First-principles data

Crystal, Space group, Theory, Remark, Energy relative to the composition-weighted average of MgIrNiGa and LiIrNiGa in their F-43m forms [meV atom⁻¹]
Li2MgIr3Ni3Ga3, #44, AM05, doubtful: it includes the strain energy of another functional's geometry, -6.400